Calculated properties

* chlorinated monoclinic HfO2(-111), with 2.3 terminal Cl and 6.9 bridging Cl per nm², reaction Mo(CO)6 → Mo(CO)5* + CO, 1.31 nm² cell, gas at 10 Pa: transition-state theory on ωB97M-V//r2SCAN+rVV10 (remark: r2SCAN+rVV10 missed its lab check on sticking probabilities; includes the strain of a crowded layer) Arrhenius activation energy of the reaction from the adsorbed state at 250 °C 1.37 eV, log k (base 10, k in s⁻¹) for the surface reaction from the adsorbed state at 250 °C 0.8, log10 of the reverse rate constant in s⁻¹ at 250 °C 7.1, log10 of the fraction of impinging molecules that react at 250 °C -11.7
* bare TiN(100), reaction [C3H3N2]* + Ru(EtCp)2 → EtCp* + [C3H3N2]Ru(EtCp)* (Ru(EtCp)2 = bis(ethylcyclopentadienyl)ruthenium) at a full inhibitor layer of imidazole (bound by imidazole → C3H3N2* + ½ H2; 3.9 per nm²), less one molecule per cell,, 1.78 nm² cell, gas at 10 Pa: transition-state theory on optB88-vdW//r2SCAN+rVV10 (remark: not checked against measurements; a lower path may exist; from a constrained structure, not a true saddle; the constraint may raise the top; with estimated vibrations) Arrhenius activation energy of the reaction from the adsorbed state at 250 °C 1.63 eV, log k (base 10, k in s⁻¹) for the surface reaction from the adsorbed state at 250 °C -2.7, log10 of the reverse rate constant in s⁻¹ at 250 °C 9.0, log10(r_fwd / s⁻¹) per site at 250 °C, reverse reaction neglected -2.7